Calculated properties

hexagonal NdPtIn [P-62m] by r2SCAN → bulk modulus 102 GPa
perovskite CaRuO3 by r2SCAN → bulk modulus 194 GPa